Computed values

With r²SCAN+rVV10, we obtain for Bi2Se3 on phosphorene (remark: unreliable, as it has next to no gap) an adhesion energy of 16.5 meV/Å^2, a vertical distance between the layers of 3.38 angstrom and an interfacial dipole step ΔV of 0.0241 eV. With r²SCAN+rVV10, we obtain for a bilayer with MoSe2 on top of MoxW1−xS2 (x = 0.25) an adhesion energy of 17.6 meV/Å^2, a vertical distance between the layers of 3.48 angstrom and an interfacial dipole step ΔV of -0.0141 eV. Calculations on a bilayer with SnS on top of arsenene with r²SCAN+rVV10 yield an adhesion energy of 17.7 meV/Å^2, a vertical distance between the layers of 3.37 angstrom and an interfacial dipole step ΔV of -0.0574 eV. Calculations on a bilayer with HfS2 on top of TeO2 with r²SCAN+rVV10 yield an adhesion energy of 14.5 meV/Å^2, a vertical distance between the layers of 3.05 angstrom and an interfacial dipole step ΔV of 0.0468 eV. With r²SCAN+rVV10, we obtain for a bilayer with MoSSe on top of ZrSe2 an adhesion energy of 15.8 meV/Å^2, a vertical distance between the layers of 3.45 angstrom and an interfacial dipole step ΔV of -0.0918 eV. Calculations on a bilayer with TeO2 on top of HfNCl with r²SCAN+rVV10 yield an adhesion energy of 13.8 meV/Å^2, a vertical distance between the layers of 3.03 angstrom and an interfacial dipole step ΔV of 0.0447 eV. With r²SCAN+rVV10, we obtain for Sb2Te2Se on antimonene an adhesion energy of 13.8 meV/Å^2, a vertical distance between the layers of 3.61 angstrom and an interfacial dipole step ΔV of -0.00926 eV. With r²SCAN+rVV10, we obtain for a bilayer with InSe on top of ZnPS3 an adhesion energy of 12.4 meV/Å^2, a vertical distance between the layers of 3.52 angstrom and an interfacial dipole step ΔV of 0.0379 eV. With r²SCAN+rVV10, we obtain for a bilayer with SnS2 on top of SnSe2 an adhesion energy of 12.2 meV/Å^2, a vertical distance between the layers of 3.47 angstrom and an interfacial dipole step ΔV of 0.000479 eV. Calculations on SnSe on PtTeSe with r²SCAN+rVV10 yield an adhesion energy of 22.4 meV/Å^2, a vertical distance between the layers of 3.14 angstrom and an interfacial dipole step ΔV of -0.443 eV.